## step N2O* → NO* + N* on DMBD-precovered Ru(0001) (1.3 DMBD/nm²), 1.59 nm² cell, dmbd: 2,3-dimethylbutadiene
rev-vdW-DF2 results
transition-state N–N bond length for the bond being broken: 1.65 Å
imaginary frequency of the transition state (magnitude, rigid slab): 331 cm-1
net Bader charge on the adsorbate in the activated complex: -1.28 e
zero-point energy contribution to the forward activation barrier: -0.02 eV